{"formula": "Ta2LiNaO6", "sg": "Pmm2", "xc": "HSE06@PBE", "theoretical band gap Eg [eV]": 4.07}
{"formula": "AsTaO4", "sg": "Cmmm", "xc": "PW91", "theoretical band gap Eg [eV]": 0.86}
{"formula": "BaTiO3", "sg": "Amm2", "case": "+3% uniaxial strain along [010]", "xc": "GW (G0W0 from PBE)", "theoretical band gap Eg [eV]": 4.37, "experiment": "BaTiO3 (P4mm): band gap 3.3 eV (n-type)"}
{"formula": "KO3Br", "sg": "R3m", "case": "-2% biaxial strain in the (0001) plane", "xc": "HSE06@PBE", "theoretical band gap Eg [eV]": 5.22}
{"formula": "AlNi2Ru", "sg": "Fm-3m", "case": "on the lattice of MnNi2Al", "xc": "WC", "theoretical band gap Eg [eV]": 0.00}
{"formula": "AlB7N8", "sg": "Cmm2", "case": "-3% uniaxial strain along [001], other dimensions held", "xc": "HSE06@PBE", "theoretical band gap Eg [eV]": 5.34}
{"formula": "NbCrCSi", "sg": "Pmm2", "xc": "PBEsol", "theoretical band gap Eg [eV]": 0.00}
{"formula": "WMoP2Cl2", "sg": "P-6m2", "xc": "PBE+D3(BJ)", "theoretical band gap Eg [eV]": 0.00}
{"formula": "ordered ZnS0.5Se0.5", "sg": "P-4m2", "case": "+0.75% biaxial strain in the (001) plane", "xc": "HSE06@PBE", "theoretical band gap Eg [eV]": 2.67}
{"formula": "YGaN2", "sg": "P-4m2", "case": "on the lattice of InGaN2", "xc": "GW (G0W0 from PBE)", "theoretical band gap Eg [eV]": 1.25}
{"formula": "Mn2Fe3Ni7", "sg": "Fmmm", "case": "+1% biaxial strain in the (001) plane", "xc": "LDA", "theoretical band gap Eg [eV]": 0.00}
{"formula": "Al3GaAs4", "sg": "P-43m", "case": "-2.25% biaxial strain in the (111) plane, other dimensions held", "xc": "GW (G0W0 from PBEsol)", "theoretical band gap Eg [eV]": 1.69, "experiment": "unstrained Ga0.25Al0.75As (alloy, F-43m): band gap 2.0 eV (300 K, indirect, Schottky barrier photoresponse)"}